Computed values

Calculations on hexagonal IrAl3 (P63/mmc) (Na3As-type, uniaxial tension along [0001], other stress components relaxed) with RPBE (remark: not checked against measurements) yield an engineering tensile strain at the peak stress of 13.8 %.

Calculations on hexagonal Co (P63/mmc) (tensile loading in the [2-1-10] direction, uniaxial stress state) with DFT-r2SCAN (remark: not checked against measurements; the functionals may not fail in the same way; this functional wrongly puts hcp cobalt above fcc, which may make its peak early; the crystal gives way abruptly) yield an engineering tensile strain at the peak stress of 3.1 %.

Calculations on orthorhombic PdSi (Pnma) (MnP-type, b < a < c, uniaxial tension along [001], all other stress components relaxed) with DFT-r2SCAN (remark: not checked against measurements) yield an engineering tensile strain at the peak stress of 15 %.

Calculations on CoSi2 (Fm-3m) (fluorite-type structure, in tension along [211], other stresses relaxed) with DFT-r2SCAN (remark: not checked against measurements; in r2SCAN an instability sets in before the peak) yield an engineering tensile strain at the peak stress of 25 %.

Calculations on cubic Al3Sc (Pm-3m) (L12-ordered, fully relaxed [221] tensile test) with DFT-PBEsol (remark: not checked against measurements) yield an engineering tensile strain at the peak stress of 17.5 %.

With RPBE, we obtain for CrSi2 (P6222) (C40 structure, in tension along [10-10], other stresses relaxed) (remark: not checked against measurements) an engineering tensile strain at the peak stress of 15 %.

With DFT-PBEsol, we obtain for cubic NaCl (Fm-3m) (tensile loading in the [100] direction, uniaxial stress state) (remark: not checked against measurements; in r2SCAN an instability sets in before the peak) an engineering tensile strain at the peak stress of 15 %.

With DFT-PBEsol, we obtain for hexagonal Ti2AlC (P63/mmc) (MAX structure, stretched along [10-10] with every other stress component held at zero) (remark: not checked against measurements; in r2SCAN an instability sets in before the peak) an engineering tensile strain at the peak stress of 20 %.

With RPBE, we obtain for cubic RhSi (P213) (B20 structure, tensile strain along [111] with all other stress components zero) (remark: not checked against measurements) an engineering tensile strain at the peak stress of 22.5 %.

With RPBE, we obtain for hexagonal V2AlC (P63/mmc) (MAX structure, stretched along [2-1-10] with every other stress component held at zero) (remark: not checked against measurements; in r2SCAN an instability sets in before the peak) an engineering tensile strain at the peak stress of 24.1 %.

With DFT-r2SCAN, we obtain for cubic AlAs (F-43m) (tensile loading in the [221] direction, uniaxial stress state) (remark: not checked against measurements) an engineering tensile strain at the peak stress of 20 %.

Calculations on hexagonal SiC (P63mc) (B4 structure, tensile axis ∥ [10-10], uniaxial stress state) with DFT-PBEsol (remark: not checked against measurements) yield an engineering tensile strain at the peak stress of 18.6 %.

With DFT-r2SCAN, we obtain for cubic VN (Fm-3m) (tensile loading in the [110] direction, uniaxial stress state) (remark: not checked against measurements; in r2SCAN the structure is unstable, or nearly so, even before it's strained; earlier instabilities weren't tested) an engineering tensile strain at the peak stress of 40 %.

Calculations on hexagonal NbSi2 (P6222) (C40-type structure, tensile axis [10-10], uniaxial stress state) with DFT-PBEsol (remark: not checked against measurements) yield an engineering tensile strain at the peak stress of 16.4 %.

Calculations on NbN (Fm-3m) (in tension along [211], other stresses relaxed) with RPBE (remark: not checked against measurements; in r2SCAN the structure is unstable, or nearly so, even before it's strained; earlier instabilities weren't tested) yield an engineering tensile strain at the peak stress of 22.5 %.

With DFT-r2SCAN, we obtain for hexagonal TiSi2 (P6222) (C40-type structure, tensile axis [2-1-10], uniaxial stress state) (remark: not checked against measurements) an engineering tensile strain at the peak stress of 15 %.

With DFT-r2SCAN, we obtain for cubic CdSe (F-43m) (tensile loading in the [111] direction, uniaxial stress state) (remark: not checked against measurements) an engineering tensile strain at the peak stress of 16.4 %.